Sr2Au4InSn3 in P-4m2, Al substituting for In, 1 in 4 / DFT (PBEsol) / substitution energy E_sub: -0.20 eV
Ag2Al2Se3Te in C2, Sb substituting for Te, 1 in 4 / PET-OMat-S+D3(BJ) (machine-learned potential) / substitution energy E_sub: 1.40 eV
C15 NbCr2 in Fd-3m, Cu substituting for Nb, 1 in 8 / HSE06 hybrid DFT / substitution energy E_sub: 1.14 eV
cubic Ti3Sn in Pm-3m, Lu_Sn center, substituted fraction x = 1/8 / DFT (PBEsol) / substitution energy E_sub: 2.19 eV